Computed values

We ran DFT-HSE06 on Cr(La) in A-lanthana (charge 0, spin 3/2, about Cs symmetry, nucleus: La with 7 O at 2.37 to 2.78 Å, 3.9 Å from the atom with the most spin, mean of 2 alike) (remark: hardly checked against measurements for such a metal; the isotropic part lacks core polarization) and found that its isotropic hyperfine constant a_iso of ¹³⁹La is -1.34 MHz and its b(¹³⁹La) (A∥ = a_iso + 2b) is -0.26 MHz.